Calculated properties

[DFT (PBEsol)] β-FeB (Pnma), (001) surface, 7.9 Å film: D(E) averaged from about 0.2 eV below to about 0.2 eV above EF = 0.677 states/eV per atom, near-EF spin polarization = -43.70 %, largest atomic spin magnetic moment = 1.848 Bohr magnetons